DFT results

fluorinated α-Al2O3(0001), with 15.3 bridging F per nm², recoil ejection of F from the surface, single trajectory, topmost F bonded to 2 Al atoms of the slab and given 9.357 eV of kinetic energy along the outward normal, 1.37 nm² supercell, T = 0 K / r²SCAN molecular dynamics / normal translational energy E_n of F at time 5.65 fs: 8.09 eV / normal translational energy E_n of F at time 11.98 fs: 5.95 eV / normal translational energy E_n of F at time 18.1 fs: 4.37 eV / normal translational energy E_n of F at time 26.81 fs: 2.92 eV / normal translational energy E_n of F at time 37.33 fs: 1.96 eV / normal translational energy E_n of F at time 49.78 fs: 1.41 eV
initially clean Cu(111) with 1.5 F atoms added per nm², recoil ejection of F from the surface, single trajectory, topmost F bonded to 3 Cu atoms of the slab and given 4.365 eV of kinetic energy along the outward normal, 0.66 nm² supercell, T = 0 K / r²SCAN molecular dynamics (remark: may be off, as the trajectory didn't conserve energy well; the fragment may still share charge with the slab where its flight was stopped) / normal translational energy E_n of F at time 8.25 fs: 3.69 eV / normal translational energy E_n of F at time 17.72 fs: 2.60 eV / normal translational energy E_n of F at time 27.1 fs: 1.85 eV / normal translational energy E_n of F at time 40.57 fs: 1.33 eV